DFT results

Q: What does r2SCAN meta-GGA give for the 9M-BaIrO₃(100) surface?
A: The E_vac − E_F is 2.97 eV.

Task: estimate the r2SCAN meta-GGA result for the (01-18) surface of HfZr3N4 (space group R-3m).
Answer: E_vac − E_F 2.14 eV

Q: What does r2SCAN meta-GGA give for the hexagonal Pd₅GeSb(101̄0) surface (space group P6₃cm, No. 185)?
A: The E_vac − E_F is 4.73 eV.

Task: estimate the r2SCAN meta-GGA result for the orthorhombic V₄C₃(201) surface (space group Cmmm, No. 65).
Answer: E_vac − E_F 4.25 eV

Q: What does r2SCAN meta-GGA give for the hexagonal MnPtAl(0001) surface (space group P6₃/mmc, No. 194)?
A: The E_vac − E_F is 3.79 eV.

Q: What does r2SCAN meta-GGA give for the (110) surface of BaPdGa (space group P213)?
A: The E_vac − E_F is 2.21 eV.

Task: estimate the r2SCAN+rVV10 result for the triclinic CuS₂Br₆(012̄) surface (space group P1̄, No. 2).
Answer: E_vac − E_F 5.52 eV

Task: estimate the r2SCAN meta-GGA result for the orthorhombic Hf₃AlC(010) surface (space group Cmcm, No. 63).
Answer: E_vac − E_F 3.93 eV

Task: estimate the r2SCAN+rVV10 result for the hexagonal V₅GaC₂(101̄0) surface (space group P6₃/mmc, No. 194).
Answer: E_vac − E_F 4.41 eV

Task: estimate the r2SCAN meta-GGA result for the tetragonal BaAgO₂(001) surface (space group P4/mmm, No. 123).
Answer: E_vac − E_F 1.86 eV

Task: estimate the DFT (PBEsol) result for the (101) surface of ScCoGe (space group Pnma) (no spin).
Answer: E_vac − E_F 3.45 eV

Task: estimate the DFT (PBEsol) result for the monoclinic Sc₄Zn(110) surface (space group C2/m, No. 12).
Answer: E_vac − E_F 3.52 eV

Q: What does r2SCAN meta-GGA give for the tetragonal TiVFe₆(111) surface (space group P4/mmm, No. 123)?
A: The E_vac − E_F is 4.17 eV.

Task: estimate the r2SCAN meta-GGA result for the rhombohedral Nb₄Ru(101̄0) surface (space group R3̄m, No. 166).
Answer: E_vac − E_F 3.80 eV

Task: estimate the r2SCAN meta-GGA result for the (11-1) surface of Cr5S8 (space group C2/m).
Answer: E_vac − E_F 5.65 eV

Task: estimate the r2SCAN meta-GGA result for the (107) surface of Mg3Ag4 (space group I4/mmm).
Answer: E_vac − E_F 4.10 eV